r²SCAN run on monoclinic cobalt monogermanide (110) [No. 12], d_slab = 7.1 Å (remark: doubtful: it includes the strain energy of another functional's geometry) finished: surface energy = 1.66 J/m2
DFT-LDA run on rhombohedral carborundum (11-20) [No. 166], d_slab = 7.7 Å (remark: doubtful: it includes the strain energy of another functional's geometry) finished: surface energy = 2.74 J/m2; vs expt.: SiC (phase not stated): mean surface energy = 2.8 J/m² (ceramic)